DFT results

A C atom (in C4H12NO3Si; bonded to 3 H and Si) of the adsorbed product of the step O-SiMe2(NMe2)* + O3 → O-SiMe(NMe2)(OOOMe)* (earlier: SiMe2(NMe2)2 binds at O-H and loses NMe2 as HNMe2) on α-cristobalite SiO2(101) with 4.9 single silanols per nm² (coverage 0.61 per nm²) was studied in PBEsol ΔSCF on r2SCAN+rVV10 geometries (remark: its lab check passed, but had no case like this; the product may have lower forms), where its core-level C 1s binding energy (from the vacuum level of the adsorbate-free surface, calibrated to one measured line) equals 289.84 eV.
Within HSE06 ΔSCF on r2SCAN+rVV10 geometries, a C atom (in C9H17N2Zr; bonded to 3 H and N; C-N 1.47 Å) of the adsorbed product of the step O-H* + ZrCp(NMe2)3 → O-Zr(C5H5)(NMe2)2* + HNMe2 on amorphous HfO₂ with 6.7 OH groups/nm² (coverage 0.84 per nm²) (remark: its lab check passed, but had no case like this; one small patch, and a learned potential made the glass; the product may have lower forms) is found to have a core-level C 1s binding energy (from the vacuum level of the adsorbate-free surface, calibrated to one measured line) of 290.13 eV.
A C atom (in C10H29N5Ta; bonded to 2 H and N, and to Si of the surface) of reacted Ta(NMe2)5 (split into C8H23N4Ta (on N and Si), H (on N) and C2H6N (on Si)) on bare β-Si3N4(0001) (coverage 0.67 per nm²) was studied in PBEsol ΔSCF on r2SCAN+rVV10 geometries (remark: its lab check passed, but had no case like this; the surface is metastable, as it has a lower form; other products may be lower), where its core-level C 1s binding energy (from the vacuum level of the adsorbate-free surface, calibrated to one measured line) equals 290.34 eV.